Computed values

Formula	Symmetry	Theory	Result
C13H18ClNO2S	P-1, no. 2	r2SCAN	bandgap (r2SCAN, SOC not included) 4.29 eV
ZnIrRhSc	F-43m, no. 216	r2SCAN	imaginary dielectric function ε2 (interband only) at 0.5 eV 51; imaginary dielectric function ε2 (interband only) at 0.75 eV 18; imaginary dielectric function ε2 (interband only) at 1 eV 13; imaginary dielectric function ε2 (interband only) at 1.25 eV 18; imaginary dielectric function ε2 (interband only) at 1.5 eV 24; imaginary dielectric function ε2 (interband only) at 2 eV 16
Cs2Co(SO4)2·6H2O	P2_1/c, no. 14	r²SCAN+U	Vzz(Cs) 3.25 ×10²¹ V/m²; Cs-site field-gradient asymmetry parameter 0.80; abs(CQ) for Cs 0.270 MHz; highest Cs NQR frequency 0.054 MHz; Vzz(Co) 10.4 ×10²¹ V/m²; Co-site field-gradient asymmetry parameter 0.25
C38H34N6O2	P-1, no. 2	r²SCAN+rVV10	formation enthalpy 0.0 eV/atom
Sn3Au2Ca	C2/m, no. 12	r2SCAN	mean atoms-in-molecules (AIM) basin volume for Ca 14.7 Å^3; mean atoms-in-molecules (AIM) basin volume for Au 27.6 Å^3; mean atoms-in-molecules (AIM) basin volume for Sn 25.6 Å^3
TiMnSb	P4/nmm	r2SCAN	DOS(EF) (with SOC) 0.43 per eV per atom
CaAu2Ga	R-3m	r2SCAN	light transmittance τv of a 10 nm layer 53 %; hyperbolic bandwidth 0.00 eV; mean imaginary dielectric constant ε₂ due to interband transitions at wavelengths of 800 to 2500 nm 18
AlMnCoO4	P4_122, no. 91	r²SCAN+U	shortest Al–O distance 1.79 Å; shortest Mn–O distance 1.94 Å; shortest Co–O distance 2.04 Å
Mo5VTa4	P4/mmm, no. 123	r2SCAN	formation enthalpy -0.2 eV/atom
GaCr3VTe8	R3m	r²SCAN+rVV10	d(log moment)/d(log volume) 0.58; bulk modulus of elasticity 45.3 GPa
Zn3As2O6	P2_1/c, no. 14	r2SCAN	energy offset between the first and second valence bands 0.00 eV
Cr3Ta2B4	P2_1/c, no. 14	r2SCAN	net magnetic moment μ 0.0 μB per atom
C36H34CoN2O6	P-1, no. 2	r²SCAN+rVV10	electron effective mass 2.70 m_0
Mn5Si3O12	I4_1/a, no. 88	r²SCAN+U	crystallographic density Dx 4.41 g/cm³
MoSnMnO6	P4_2nm, no. 102	r²SCAN+U	density of states effective mass for electrons 0.87 m_0; conduction-band effective DOS at room temperature 2e+19 cm^-3; CB1–CB2 separation within the CBM spin channel 0.39 eV; absolute energy difference between the majority- and minority-spin conduction band edges 1.28 eV; effective mass of holes 7.4 m_0; mh* (DOS) 7.7 m_0
Sn2Mn2Sc	I4/mmm, no. 139	r2SCAN	abs(CQ) for Mn 3.42 MHz; highest Mn NQR frequency 1.03 MHz; Vzz(Sn) 8.05 ×10²¹ V/m²; Sn-site field-gradient asymmetry parameter 0.00
ScRe2O6	P21/c	r2SCAN	per-atom electron population of the occupied Sc(3d) states 1.1; centre of gravity of the occupied Sc 3d states with respect to the Fermi energy -5.18 eV; per-atom electron population of the occupied Re(5d) states 4.5; centre of gravity of the occupied Re 5d states with respect to the Fermi energy -5.21 eV; per-atom electron population of the occupied O(2p) states 4.9; centre of gravity of the occupied O 2p states with respect to the Fermi energy -5.55 eV
Ta6CaC3S6	C2/m, no. 12	r2SCAN	V/N 17 Å³ per atom
MoNaK2O4	I-4, no. 82	r²SCAN+U	mn* parallel to the (001) plane 4.6 m_0; electron effective mass along the c axis 7.1 m_0
Al5AuPtSr	Imm2, no. 44	r2SCAN	Vzz(Sr) 7.54 ×10²¹ V/m²; Sr-site field-gradient asymmetry parameter 0.15; abs(CQ) for Sr 55.6 MHz; highest Sr NQR frequency 9.25 MHz
SnScF5	Immm, no. 71	r²SCAN shifted to the HSE06 gap	direct optical absorption onset E_onset at 1 μm⁻¹ 5.13 eV; calculated absorption threshold measured from the band-gap energy 0.89 eV; direct optical absorption onset E_onset at 10 μm⁻¹ 5.49 eV; coefficient of direct absorption for 589 nm light 0.00 per μm; limiting efficiency of a 0.5-micrometre-thick solar cell based on the direct absorption spectrum 0.0 %
BeAcH5	R-3c, no. 167	r2SCAN	Bader partial charge averaged over Ac sites 2.07 e; Bader partial charge averaged over Be sites 1.63 e; Bader partial charge averaged over H sites -0.74 e
Ba2Te3O8	C2/c, no. 15	r²SCAN+rVV10	shear elastic modulus 7.0 GPa; E-modulus 18.2 GPa; Poisson's ratio 0.30; crystallographic density Dx 4.14 g/cm³; bulk modulus of elasticity 12.9 GPa; elastic anisotropy index Aᵁ 2.5
WY3B7	Cmcm, no. 63	r2SCAN	CIELAB lightness 71; a* value -1; b* 2; C* 2
NiCaGeH	P4/nmm, no. 129	r2SCAN	Bader partial charge averaged over Ca sites 1.45 e; Bader partial charge averaged over Ni sites -0.28 e; Bader partial charge averaged over Ge sites -0.42 e; Bader partial charge averaged over H sites -0.75 e
Ga6Mg2Ca	P6/mmm, no. 191	r2SCAN	reflectance (λ = 450 nm) 76 %; reflectance (λ = 550 nm) 76 %; reflectance (λ = 633 nm) 73 %; reflectance (λ = 650 nm) 72 %
CuDy2TlS4	Cmcm, no. 63	r²SCAN shifted to the HSE06 gap	refractive index along the a axis at 589 nm 2.76; nb(589 nm) 2.73; RI at 589 nm (along c) 2.79
Pt2RuLa3	P4/mmm, no. 123	r2SCAN	CIELAB lightness 79; a* value -3; b* 5; C* 6
SnGa3Ag4La2	P-4m2, no. 115	r2SCAN	worst-axis resistivity scaling figure of merit ρ0 × λ 18.6 ×10⁻¹⁶ Ω m²
CuLaBaS3	Pnma, no. 62	r²SCAN+rVV10	energy above the convex hull 75 meV/atom; E_coh 5.25 eV/atom; crystallographic density Dx 4.65 g/cm³
MgTi5In2	Amm2	r2SCAN	net magnetic moment μ 0.8 μB per atom
PdRhZrMg	F-43m, no. 216	r2SCAN	V/N 17 Å³ per atom